Simulation summary

When Cd4MgZnSe5Te (Cm) (-1% biaxial strain in the (001) plane) is calculated with HSE06, the volume is 28.3 Å³ per atom.

We ran r2SCAN on Y3AgGa2 (P4/mmm, no. 123) and found that its volume is 23.1 Å³ per atom.